Computed values

When orthorhombic PdNiSn2 [Pmc21] is calculated with DFT (LDA) (remark: doubtful: it includes the strain energy of another functional's geometry), the E_form is -0.4 eV atom⁻¹. We ran DFT (PBEsol) on wurtzite cadmium telluride and found that its lowest zone-centre optic mode frequency (negative when imaginary) is 27.00 cm⁻¹. When CoV2Se4 [C2/m] (+1% uniaxial strain along [100]) is calculated with DFT (PBEsol), the V/N is 16 A^3/atom. When trigonal W2MoS9 [P-3m1] is calculated with AM05, the V/N is 25 A^3/atom. We ran DFT (PBE) on monoclinic CoPt2NiSi4 [Pm] (-2% uniaxial strain along [001]) and found that its DOS near EF (about ±0.2 eV) is 0.272 states/eV per atom, its E_strained − E_unstrained is 3.537 meV per atom and its applied uniaxial stress (σ > 0 for tension) is -4.019 GPa. When hexagonal Ba2Ag2PBi [P-6m2] (-1.5% biaxial strain in the (11-20) plane) is calculated with DFT (PBEsol), the E_strained − E_unstrained is 3.199 meV per atom and the ⟨σ∥⟩ (tension positive) is -1.235 GPa. When tetragonal K3TaBi2O9 [P4/mmm] is calculated with PET-OMat-S (machine-learned potential), the GH is 80.19 GPa, the E_VRH is 190.4 GPa, the single-crystal elastic constant C11 is 271.6 GPa, the single-crystal elastic constant C12 is 31.13 GPa, the single-crystal elastic constant C13 is 17.25 GPa and the single-crystal elastic constant C33 is 240.5 GPa. We ran SevenNet-0 (machine-learned potential) on orthorhombic Ba3HfZr2O9 [Cmmm] (+1.2% shear strain between [100] and [001]) and found that its E_strained − E_unstrained is 0.572 meV per atom and its shearing stress (τ) is 1.006 GPa. When Sr3Ti2SnO9 [P4/mmm] (-0.8% uniaxial strain along [001]) is calculated with rigid-ion Morse (force field), the V/N is 13 A^3/atom. We ran DFT (PBE) on 3C-aluminum nitride and found that its electron effective mass is 0.38 m₀. When SiS2-type beryllium iodide (+0.8% uniaxial strain along [001]) is calculated with PBE+D3(BJ), the E_strained − E_unstrained is 0.181 meV per atom and the applied uniaxial stress (σ > 0 for tension) is 0.236 GPa. When monoclinic TaNbP2 [Pc] (+2% biaxial strain in the (001) plane) is calculated with DFT (PBEsol), the maximum first-shell Ta–neighbour separation r_max is 2.553 Å and the out-of-plane strain normal to (001) is -1.826 %.